Computed values

Compound & Space group & System & Functional & Result \\
\hline
Ca2FeCoO6 & Fm-3m & on the lattice of Sr2FeCoO6 & LDA & mean distance to the nearest neighbour 2.021 Å; mean distance from the Ca site to its 12 nearest neighbours 2.643 Å \\
GeTiO4 & P312 & +1% biaxial strain in the (0001) plane, other dimensions held & r²SCAN & mean distance to the nearest neighbour 1.752 Å; shortest distance from Ge to its first shell of neighbours 1.723 Å; longest distance from Ge to its first shell of neighbours 1.740 Å \\
SnMgO2 & - & 2D sheet, +2% biaxial strain in its plane & r²SCAN & mean distance to the nearest neighbour 1.994 Å; height between the outermost atoms 6.646 Å; shortest distance from O to its first shell of neighbours 1.928 Å; longest distance from O to its first shell of neighbours 2.856 Å \\
VW2MoSi8 & P2/m & +2% biaxial strain in the (010) plane, other dimensions held & r²SCAN & mean distance to the nearest neighbour 2.597 Å; shortest distance from V to its first shell of neighbours 2.594 Å; longest distance from V to its first shell of neighbours 2.640 Å \\